First-principles data

We ran r2SCAN meta-GGA on a freestanding (110) thin film (t = 0.41 nm) of cubic RuSi (space group Pm-3m, cubic) (2 atomic layers) (remark: not checked against measurements) and found that its excess energy over the bulk crystal (0 K) is 0.712 eV/atom and its excess energy per nominal surface area (0 K) is 1.90 J/m².
We ran r2SCAN meta-GGA on a Ga atom (bonded to 5 O; 3.84 Å from the defect) at an O vacancy holding two H (charge 0; as two H on metals; the missing O was bonded to 3 Ga; nearest metals Ga at 1.6 Å, Ga at 2.2 Å, Ga at 3.1 Å, Zn at 3.2 Å and Ga at 3.3 Å) in Ga-Zn-O in the amorphous phase (Ga:Zn at. ratio 2:1) (remark: such values missed their lab check; a learned potential made the glass) and found that its quadrupole coupling C_Q of ⁷¹Ga is 17.4 MHz and its field-gradient asymmetry η is 0.81.
When wz-GaN with a cation-site Dy concentration of 8.33% (stress-free, one quasi-random Ga44Dy4N48 cell) is calculated with DFT (PBEsol) (remark: not checked against measurements), the static permittivity perpendicular to c (at fixed strain) is 10.66 and the static permittivity along c (at fixed strain) is 12.16.
When wurtzite AlN doped with Mg on 12.5% of cation sites and charge-compensated by vacancies on 4.17% of the N sites (stress-free, one quasi-random Al42Mg6N46 cell) is calculated with DFT-LDA, the static permittivity perpendicular to c (at fixed strain) is 8.51 and the static permittivity along c (at fixed strain) is 10.28.
We ran scalar-relativistic r2SCAN on a pair of neutral Ru and Te atoms in vacuum (lowest electronic state found, spin-unrestricted) and found that its expectation value of S² (1.4 Å apart) is 0.00, its expectation value of S² (1.5 Å apart) is 0.00, its expectation value of S² (1.6 Å apart) is 0.00, its expectation value of S² (1.8 Å apart) is 2.02, its expectation value of S² (2 Å apart) is 6.01 and its expectation value of S² (2.2 Å apart) is 6.02.
When the Ti$_{\mathrm{Si}}$-H$_{\mathrm{i}}$ associate in beta-Si$_3$N$_4$ (charge 0, spin 1/2, about Cs symmetry, nucleus: Si with 4 N at 1.69 to 1.76 Å, 2.96 Å from the atom with the most spin, mean of 2 alike) is calculated with r2SCAN on HSE06 geometries (remark: the isotropic part lacks core polarization), the isotropic ²⁹Si hyperfine coupling a is -6.66 MHz and the axial ²⁹Si hyperfine coupling b (A∥ = a + 2b) is 0.45 MHz.
We ran r2SCAN meta-GGA on the B$_{\mathrm{Ge}}$-H$_{\mathrm{i}}$ associate in zinc-blende Si$_{0.5}$Ge$_{0.5}$ (an ordered alloy, charge 0, C3v symmetry, local vibrational mode: the 6th highest of 6, in a phonon gap) and found that its share of the mode's kinetic energy (on a Si 1.63 Å from the defect's H) is 0.42, its share of the mode's kinetic energy (on the defect's B) is 0.10, its share of the mode's kinetic energy (on a nearby Ge, the highest in share of 3 such) is 0.08, its share of the mode's kinetic energy (on a nearby Ge, the 2nd highest in share of 3 such) is 0.08, its share of the mode's kinetic energy (on a nearby Ge, the 3rd highest in share of 3 such) is 0.08 and its share of the mode's kinetic energy (on a Si 2.08 Å from the defect's B) is 0.02.
When the Ruddlesden–Popper (RP) compound Ba$_3$Zr$_2$O$_7$ ((001) film at +2% biaxial strain, space group Cmcm, the ideal Ruddlesden-Popper cell's axes a ≤ b, single domain at 0 K and fixed strain) is calculated with r2SCAN+rVV10 with PBEsol's Born charges and ε∞ (remark: not checked against measurements), the permittivity between fields of ±1 MV/cm (normal to the film) is 21.4, the polarization induced by 1 MV/cm (normal to the film) is 1.81 μC/cm² and the energy density stored at 1 MV/cm (normal to the film) is 0.90 J/cm³.
We ran transition-state theory with Eckart tunneling on PBE0-D3(BJ)//ωB97X-D3(BJ) on the gas-phase oxidative addition Ir(acac)(CO)2 + CH3OH → IrH(CH3O)(acac)(CO)2 (acac: acetylacetonate) (remark: the same calculation in ωB97M-V missed its lab check on rates; may be far slower at low pressure) and found that its log10 of the rate constant in cm³ molecule⁻¹ s⁻¹ (100 °C, high-pressure limit) is -37.3, its log10 of the rate constant in cm³ molecule⁻¹ s⁻¹ (200 °C, high-pressure limit) is -32.5, its log10 of the rate constant in cm³ molecule⁻¹ s⁻¹ (300 °C, high-pressure limit) is -29.3 and its log10 of the rate constant in cm³ molecule⁻¹ s⁻¹ (400 °C, high-pressure limit) is -27.0.
We ran HSE06 on r2SCAN geometries on an In atom (bonded to 5 O; 1.83 Å from the defect) at an O vacancy (charge +2; the missing O was bonded to 3 In and 1 Zn; nearest metals In at 1.8 Å, Zn at 2.2 Å, In at 2.4 Å, In at 2.6 Å and Zn at 3.3 Å) in a-InGaZnO$_4$ cooled at a rate of 270 × 10¹² K/s (remark: such values missed their lab check, which had only other elements; a learned potential made the glass; includes a lasting rearrangement of the glass) and found that its quadrupole coupling C_Q of ¹¹⁵In is 229 MHz.
When a Zn atom (bonded to 4 O; 3.04 Å from the defect) at interstitial H (charge -1; as H on metal; nearest metals In at 1.8 Å, In at 2.0 Å, In at 2.9 Å, Zn at 3.0 Å and Zn at 3.0 Å) in amorphous In-Ga-Zn-O (In:Ga:Zn = 1:1:2) is calculated with r2SCAN meta-GGA (remark: such values missed their lab check; a learned potential made the glass; usually not the lowest form at this charge; includes a lasting rearrangement of the glass), the quadrupole coupling C_Q of ⁶⁷Zn is 29.3 MHz and the field-gradient asymmetry η is 0.83.
When Pd$_{\mathrm{B}}$ in hexagonal BN is calculated with DD-RSH-CAM, the highest stable charge is 1 e and the lowest stable charge is -3 e.